{"compound": "trimethylaluminum (TMA) adsorbed on clean RuAl(110)", "system": "coverage 1.00 per nm², intact", "method": "vdW-DF2", "closest bonding distance of adsorbate Al to surface Ru [Å]": 2.66}